DFT results

tetragonal SSeZn2 (space group P-4m2, No. 115), (001) in-plane biaxial strain of -2% by DFT-PBE → total energy per atom referenced to zero strain 4.959 meV atom⁻¹, average in-plane stress (σ_xx + σ_yy)/2 (tensile > 0) -1.753 GPa